{"compound": "AcHO2", "space_group": "P21/m", "method": "GGA-PBEsol", "theoretical band gap [eV]": 3.17}
{"compound": "PdBaCl4 (010) surface", "space_group": "Pbcn", "system": "6.2 Å film", "method": "GGA-PBEsol", "valence band maximum below the vacuum level [eV]": 5.79}
{"compound": "Ga2CuPd3 (101) surface", "space_group": "P4/mmm", "system": "11.7 Å film", "method": "r²SCAN", "work function [eV]": 4.41}
{"compound": "Sn2Ge5C", "space_group": "Pm", "system": "neutral Sn vacancy (next to 2 C), 32-atom cell, from the pure elements", "method": "GGA-PBEsol", "E_form [eV]": 1.55}
{"compound": "Zr6FeCo5", "space_group": "Cmmm", "method": "GGA-PBEsol", "net magnetic moment μ [μB per atom]": 0.33}
{"compound": "TiHf3C2N2", "space_group": "P4/mmm", "system": "neutral C vacancy (next to 6 Hf), 32-atom cell", "method": "WC", "mean density of states in a window of roughly ±0.4 eV centred on EF [states/eV per atom]": 0.328}
{"compound": "Sc3Ru2Ir", "space_group": "P-3m1", "system": "(10-10) surface, 3.9 Å film", "method": "HSE", "theoretical band gap [eV]": 0.00}
{"compound": "Cs2KRbCa4Bi4", "space_group": "I4mm", "method": "PET-OMat-S (machine-learned potential)", "isotropic shear modulus μ (Hill approximation) [GPa]": 7.66, "VRH Young's modulus [GPa]": 19.68, "highest Γ-point phonon frequency of the simulation cell [1/cm]": 200.4, "enthalpy of mixing ΔH_mix from the P4mm end members CsRbCa2Bi2 and CsKCa2Bi2 [meV atom⁻¹]": 0.183, "Hill-averaged Poisson ratio": 0.285, "vL (polycrystal) [km s⁻¹]": 2.440}
{"compound": "Ir2Cu3Al3", "space_group": "P3m1", "system": "(11-20) surface, 4.2 Å film", "method": "HSE", "remark": "doubtful: it includes the strain energy of another functional's geometry", "surface energy σ [J m-2]": 1.62}
{"compound": "NiMoTiHf", "space_group": "F-43m", "system": "neutral Hf vacancy, 32-atom cell, from the pure elements", "method": "r2SCAN+rVV10", "E_form [eV]": 4.03}
{"compound": "ZnRh3Hf4", "space_group": "I4/mmm", "method": "vdW-DF3-opt2", "mean density of states in a window of roughly ±0.2 eV centred on EF [states/eV per atom]": 0.663}
{"compound": "InPt7", "space_group": "Fm-3m", "system": "Hg substituting for In, 1 in 4", "method": "OFR2", "remark": "doubtful: it includes the strain energy of another functional's geometry", "substitution energy [eV]": 1.52}
{"compound": "Al6AsP5", "space_group": "Cm", "system": "Si substituting for P (site 2 of 3), 1 in 15", "method": "mBJ", "theoretical maximum gap around the Fermi energy [eV]": 1.914, "theoretical HOMO-LUMO gap [eV]": 0.000}
{"compound": "Ti5Si3", "space_group": "P6_3/mcm", "system": "Pt substituting for Ti (15-fold site), 1 in 20", "method": "SevenNet-l3i5 (machine-learned potential)", "substitution energy [eV]": 0.13}
{"compound": "cubic Laves phase YbFe2", "space_group": "Fd-3m", "system": "neutral Yb vacancy, 24-atom cell", "method": "optB88-vdW", "remark": "4f moments left out", "spin polarisation near the Fermi level [%]": -45.63, "M_tot per cell [μ_B]": 33.43, "largest atomic spin magnetic moment [μ_B]": 2.191}
{"compound": "tetragonal SiS2", "method": "HSE", "theoretical maximum gap around the Fermi energy [eV]": 4.278, "theoretical HOMO-LUMO gap [eV]": 4.278}
{"compound": "Ga2V6C (101) surface", "space_group": "I4/mmm", "system": "13.2 Å film", "method": "SG4", "mean density of states in a window of roughly ±0.2 eV centred on EF [states/eV per atom]": 0.841}
{"compound": "Mg2NiCu", "space_group": "Fm-3m", "system": "(110) surface, 6.5 Å film", "method": "optPBE-vdW", "mean density of states in a window of roughly ±0.2 eV centred on EF [states/eV per atom]": 0.504}
{"compound": "Zn4CsP2As", "space_group": "P4/mmm", "system": "neutral P vacancy, 32-atom cell", "method": "HSE", "remark": "doubtful", "theoretical maximum gap around the Fermi energy [eV]": 0.499, "M_tot per cell [μ_B]": 1}
{"compound": "A15 PdV3", "system": "Ca substituting for vanadium, 16.7% Ca", "method": "PBEsol+SOC", "mean density of states in a window of roughly ±0.4 eV centred on EF [states/eV per atom]": 1.218, "M_tot per cell [μ_B]": 0.966, "largest atomic spin magnetic moment [μ_B]": 1.262, "maximum on-site orbital magnetic moment (absolute value) [μ_B]": 0.014}
{"compound": "CePdAl3", "space_group": "I4mm", "system": "(100) surface, 8.5 Å film", "method": "r²SCAN", "work function [eV]": 4.06}
{"compound": "AuIrSr2C", "space_group": "P4/mmm", "system": "K substituting for Sr, 1 in 12", "method": "r²SCAN", "mean density of states in a window of roughly ±0.4 eV centred on EF [states/eV per atom]": 0.301}
{"compound": "Pb5SnS4Se2", "space_group": "P-3m1", "method": "GGA-PBEsol", "bulk modulus B0 [GPa]": 58}
{"compound": "Co3IrNb2 (10-10) surface", "space_group": "P6_3/mmc", "system": "8.2 Å film", "method": "r2SCAN+rVV10", "surface energy σ [J m-2]": 3.03}